- B2 ErZn (space group Pm-3m), -1% uniaxial strain along [110]: PET-OMat-S (machine-learned potential) energy difference ΔE with respect to the unstrained lattice 0.618 meV/atom, σ$_{uniaxial}$ (tensile > 0) -0.884 GPa
- Cu$_2$Te (space group #225): GGA-PBE V/N 19.6 Å³ per atom